Simulation summary

Compound  Symmetry  Case  Functional  Remark  Result
m-hafnium dioxide  -  complex formed by C at the O position and Sn at the Hf position, O sublattice position coordinated by 4 Hf atoms, mean separation 2.20 Å, total spin magnetization 2 μB (charge state 0), 1 μB (charge state -1), metastable state of the 0 defect  r2SCAN meta-GGA  one charge is never the lowest (negative U); such barriers missed their lab check, and real ones can be far lower  classical barrier for electron capture at charge state 0 (configuration-coordinate diagram) 0.87 eV; Eb (Marcus), electron capture, q = 0 0.88 eV
diamond cubic Si  Fd-3m  Ge on Si's site next to Zn on Si's site, net spin 1 μB at charge -1 and 0 μB at charge -2  HISS  such barriers missed their lab check, and real ones can be far lower  classical barrier for electron capture at charge state -1 (configuration-coordinate diagram) 0.10 eV; Eb (Marcus), electron capture, q = -1 0.15 eV; Marcus barrier height for hole trapping at the defect with charge -2 0.50 eV
rutile TiO2  P42/mnm  Pd on Ti's site, net spin 0 μB at charge 0 and 1 μB at charge -1  r2SCAN meta-GGA  depends on the cell's size; from an extrapolated curve; such barriers missed their lab check, and real ones can be far lower  classical barrier for electron capture at charge state 0 (configuration-coordinate diagram) 0.03 eV
ordered Hf0.5Zr0.5O2  Pc, no. 7  complex formed by Mg at the Hf position and a H interstitial defect, M_tot = 1 μ_B at q = 0, M_tot = 0 μ_B at q = -1, metastable state at q = 0  r2SCAN meta-GGA  one charge is never the lowest (negative U); such barriers missed their lab check, and real ones can be far lower  classical barrier for electron capture at charge state 0 (configuration-coordinate diagram) 1.39 eV